gas-phase dissociative electron attachment e⁻ + RuCp2 → RuCp⁻ + Cp by PBE0-D3(BJ)//ωB97X-D3(BJ) (remark: not checked against measurements; a ground state's spin is unsure) → thermodynamic energy threshold E_thr at 0 K 5.30 eV